Computed values

r2SCAN+rVV10 gives neutral Va_Na in Na2AgSb (space group Cmcm, #63) a formation energy of a vacancy of the most electropositive element of 1.82 eV and a net moment change per monovacancy (ΔM_vac) of 0.00 μ_B.